crystal, functional, bulk modulus K [GPa]
orthorhombic yttrium nickelate perovskite, r2SCAN, 198